Q: What does r²SCAN on HSE06 geometries give for Mo on In's site in bixbyite In2O3 (Ia-3) (charge +1, spin 1, on the In site with 6 O at a mean 2.19 Å, about C2 symmetry, nucleus: In with 6 O at 2.17 to 2.27 Å, 3.38 Å from the atom with the most spin, mean of 2 alike)?
A: The NQCC of ¹¹⁵In is 166 MHz and the atomic spin population (Voronoi partitioning) is 0.012 electrons.